| compound | symmetry | theory | volume [Å³/atom] |
|---|---|---|---|
| CaPdO3 | No. 182 | DFT-HSE06 | 13.5 |
| Pd5AuCu4 | No. 38 | DFT-HSE06 | 14.0 |
| Al5As4P | I-4 | PET-OMat-S+D3(BJ) (machine-learned potential) | 22.2 |
| Sc4CoRu3C8 | I-42m | r2SCAN+rVV10 | 11.1 |